DFT results

Task: estimate the HSE06 result for Ba7MoNb4O20 (P-3m1, #164).
Answer: total magnetic moment per atom 0.00 μB per atom